Zr5C3N2 (R-3m, no. 166), neutral N vacancy, 40-site supercell / HSE06 / mean density of states in a window of roughly ±0.4 eV centred on EF: 0.177 states/eV per atom
Bi2Te3-type In2Te3, Ca incorporated on the In sublattice, 1/14 substitution / r2SCAN (remark: doubtful: the cells may differ in a second way, such as a distortion that only some of them made, so their differences needn't come from the stated change) / mean density of states in a window of roughly ±0.4 eV centred on EF: 0.367 states/eV per atom